Simulation summary

Se8Si3Sn (C2, No. 5)
functional: r2SCAN meta-GGA
shear modulus (Hill average): 13.99 GPa
Young's modulus (Hill average): 34.46 GPa
Poisson's ratio (Hill average): 0.231
longitudinal speed of sound in a polycrystal: 3.119 km/s
transverse speed of sound in a polycrystal: 1.843 km/s
elastic Debye temperature: 200.1 K